Simulation summary

HISS+SOC gives a (010) slab of CRb in No. 62 (d_slab = 11.7 Å) an electron affinity χ of 0.61 eV. DFT (PBEsol) gives a (010) slab of Pb3S2Te3Zn2 in No. 8 (d_slab = 4.1 Å) an electron affinity χ of 3.53 eV. DFT (LDA) predicts that a (110) slab of Al4GaN5 in No. 87 (d_slab = 9.1 Å) has an electron affinity χ of 2.93 eV. DFT (PBEsol) predicts that a (010) slab of GaPRb in No. 12 (d_slab = 7.9 Å) has an electron affinity χ of 1.85 eV. WC predicts that a (100) slab of AgBiF2S in No. 63 (d_slab = 7.6 Å) has an electron affinity χ of 3.39 eV. DFT (PBEsol) predicts that a (001) slab of CoO4V in No. 12 (d_slab = 17.8 Å) has an electron affinity χ of 5.73 eV. DFT (r2SCAN) gives a freestanding sheet of Pt5Se7Te3 in No. 8 (2L) (remark: doubtful) an electron affinity χ of 5.14 eV. DFT (PBEsol) gives a (10-11) slab of potassium tantalate in No. 148 (d_slab = 13.6 Å) an electron affinity χ of 1.61 eV. HISS predicts that a (010) slab of AgAuK2S2 in No. 12 (d_slab = 12.6 Å) has an electron affinity χ of 2.09 eV. HSEsol gives a (11-20) slab of CdMgSe2 in No. 166 (d_slab = 3.9 Å) an electron affinity χ of 3.87 eV. hybrid DFT (HSE06) gives a (11-20) slab of Br2CaHg in No. 166 (d_slab = 14.5 Å) (remark: doubtful: the result may owe much to the strain of another method's geometry) an electron affinity χ of 2.39 eV. DFT (PBEsol) gives the (100) surface of Ba2CrO3F in P4/nmm (9.8 Å film) an electron affinity χ of 1.51 eV. DFT (r2SCAN) gives a (001) slab of Ca2O3Zn in No. 71 (d_slab = 14.5 Å) an electron affinity χ of 1.14 eV. hybrid DFT (HSE06) predicts that Se substituting for S (site 3 of 5) in a sheet of Mo3S5Te (1 in 15) (remark: doubtful) has an electron affinity χ of 3.52 eV. DFT (r2SCAN) gives a (11-20) slab of Cd3MgSTe3 in No. 156 (d_slab = 11.1 Å) an electron affinity χ of 3.56 eV. r2SCAN+rVV10 gives a (100) slab of GeSi2Sn in No. 10 (H-passivated thin film, t = 6.7 Å) an electron affinity χ of 3.89 eV. DFT (r2SCAN) gives a (100) slab of Mg2O3Sr in No. 71 (d_slab = 10.0 Å) an electron affinity χ of 1.76 eV. HSE12s gives a sheet of PVS4 in C2/m (1 layer) (remark: doubtful) an electron affinity χ of 5.30 eV. N12-SX gives a (100) slab of AgCl5K4 in No. 79 (d_slab = 19.1 Å) an electron affinity χ of 1.66 eV. DFT (r2SCAN) gives an As-on-S substitution (AsS) (site 2 of 2) in a sheet of Mo3S2Se4 (As doping level: 16.7%) (remark: doubtful) an electron affinity χ of 5.37 eV. r2SCAN+D3(BJ) predicts that a sheet of ZrGeSSe3 in Cmc21 (1 layer) has an electron affinity χ of 4.05 eV. DFT (PBEsol) predicts that a (11-20) slab of CaMg5P4 in No. 164 (d_slab = 6.3 Å) has an electron affinity χ of 3.65 eV. DFT (LDA) predicts that the (100) surface of Pb4STe3 in C2/m (14.5 Å film) has an electron affinity χ of 4.38 eV. DFT (PBEsol) predicts that a (001) slab of PdSSn in No. 198 (d_slab = 12.2 Å) has an electron affinity χ of 4.77 eV.